First-principles data

With r2SCAN meta-GGA, we obtain for Pt(Ta)-V(Ta) in θ-tantalum mononitride in P6̄m2, No. 187 (in the energetically most favorable arrangement on its migration route) (remark: not checked against measurements) a defect relaxation volume of -0.9 Å^3.

Calculations on one Ar atom captured by the Ti monovacancy in pentatitanium trisilicide in P6₃/mcm, No. 193 (lowest-energy Ti site, Ar coordinated by 5 Ti and 3 Si) with r2SCAN meta-GGA (remark: rough, from a coarse k-mesh) yield a defect relaxation volume of 11.2 Å^3.

Calculations on Cd on Ga's site next to O on P's site in zinc-blende GaP in F-43m (in its lowest form at each charge) with HSE06 hybrid DFT (remark: not checked against measurements) yield an Ω_rel for q = -2 with E_F at the valence-band maximum of -4.5 Å^3, a ΔV_rel (q = -2, E_F = E_C) of 1.8 Å^3, a (dE_f/dε_∥)_min over orientations, (001) biaxial strain, tension positive, q = -2, E_F = E_VBM of -25 meV/%, a biaxial strain coefficient of the defect formation energy ((001) plane, tensile positive), highest value over all orientations, charge state -2, Fermi energy at the valence-band edge of 134 meV/%, a minimum ∂E_form/∂ε over orientations, uniaxial tension along [110] with lateral relaxation, charge state -2, Fermi level at E_v of -51 meV/% and an upper limit over orientations of the formation energy vs. tensile strain slope, uniaxial stress along [110], charge -2, Fermi energy at the valence band edge of 65 meV/%.

Calculations on Cl(O)-La(Zr) in monoclinic zirconium dioxide in P2₁/c, No. 14 (ground-state configuration in each charge state) with r2SCAN meta-GGA (remark: not checked against measurements) yield an Ω_rel for q = +2 with E_F at the valence-band maximum of 20.4 Å^3, a ΔV_rel (q = +2, E_F = E_C) of 20.7 Å^3, a ∂E^f/∂ε_biax, (001) plane, tensile ε > 0, q = +2, E_F = VBM of -279 meV/% and a formation energy change per unit tensile strain under [100] uniaxial stress, q = +2, E_F at the valence band maximum of -103 meV/%.

With r2SCAN meta-GGA, we obtain for Cl migration by the interstitial mechanism in Nb2N in P-31m (at rest Cl takes a site of N and pushes that atom out, at the highest saddle for diffusion within the (001) plane, Cl next to 6 Nb and 4 N) (remark: rough, from a coarse k-mesh) a defect relaxation volume of 15.1 Å^3.

With HSE06 hybrid DFT, we obtain for B(Mg)-Li(Mg) in rock-salt magnesia (ground-state configuration in each charge state) (remark: not checked against measurements) an Ω_rel for q = -1 with E_F at the valence-band maximum of 1.3 Å^3 and a ΔV_rel (q = -1, E_F = E_C) of -9.0 Å^3.

With r2SCAN meta-GGA, we obtain for Be(Ga)-F(O) in β-gallium(III) oxide in C2/m, No. 12 (ground-state configuration in each charge state) (remark: not checked against measurements) an Ω_rel for q = +1 with E_F at the valence-band maximum of -5.6 Å^3 and a ΔV_rel (q = +1, E_F = E_C) of 1.6 Å^3.

With r2SCAN meta-GGA, we obtain for Al on C's site next to interstitial C in C in Fd-3m (in its lowest form at each charge) (remark: the spin is unsure) an Ω_rel for q = -1 with E_F at the valence-band maximum of 20.9 Å^3, a ΔV_rel (q = -1, E_F = E_C) of 20.1 Å^3, a (dE_f/dε_∥)_min over orientations, (001) biaxial strain, tension positive, q = -1, E_F = E_VBM of -1244 meV/%, a biaxial strain coefficient of the defect formation energy ((001) plane, tensile positive), highest value over all orientations, charge state -1, Fermi energy at the valence-band edge of -668 meV/%, a minimum ∂E_form/∂ε over orientations, uniaxial tension along [110] with lateral relaxation, charge state -1, Fermi level at E_v of -681 meV/% and an upper limit over orientations of the formation energy vs. tensile strain slope, uniaxial stress along [110], charge -1, Fermi energy at the valence band edge of -307 meV/%.